Simulation summary

With LDA, we obtain for KMnP in No. 129 (at 4 GPa) (remark: not the ground state) a calculated E_gap of 0.00 eV.